DFT results

[r²SCAN+rVV10] C9H9N3O4 in P-1: stiffness matrix element C44 = 17.5 GPa, stiffness matrix element C55 = 7.6 GPa, stiffness matrix element C66 = 4.1 GPa, stiffness matrix element C14 = -1.1 GPa, stiffness matrix element C15 = 3.5 GPa, stiffness matrix element C16 = -0.7 GPa
[r2SCAN] La-Mg-In-Sn compound LaMg2InSn in Cmcm: color coordinate L* = 83, colour parameter a* = 0.00, b* = 3, metric chroma C*_ab = 3
[r2SCAN] Zr-Ag-In compound ZrAgIn in P63/mmc: NN Ag–In separation = 2.75 Å, shortest Zr–Zr bond length = 3.12 Å
[r2SCAN] magnesium platinum silicide MgPt3Si in Cm: interband ε_2 at 0.5 eV = 64, interband ε_2 at 0.75 eV = 51, interband ε_2 at 1 eV = 41, interband ε_2 at 1.25 eV = 35, interband ε_2 at 1.5 eV = 31, interband ε_2 at 2 eV = 21
[r2SCAN] La6AgSn in I4/mmm: NN La–Ag separation = 3.35 Å, NN La–Sn separation = 3.35 Å, shortest La–La bond length = 3.40 Å
[r²SCAN+rVV10] barium palladium arsenide Ba3PdAs4 in Immm: avg. Bader charge (Ba) = 1.30 e, avg. Bader charge (Pd) = -0.29 e, avg. Bader charge (As) = -0.90 e
[r²SCAN+rVV10] C13H17NO in P21: energy spacing of the two uppermost valence bands = 0.00 eV
[r²SCAN+U] SrCeTi2O6 in I-42m: absolute value of the nuclear quadrupole coupling constant of titanium = 3.95 MHz, highest nuclear quadrupole resonance frequency of titanium = 0.847 MHz